DFT results

[MACE-MPA-0 (machine-learned potential)] Mg3Hf2TiIr3Al3 [Imm2, #44], -0.75% isotropic strain within the (001) plane: strain energy per atom = 0.554 meV atom⁻¹, average in-plane stress (tensile positive) = -0.740 GPa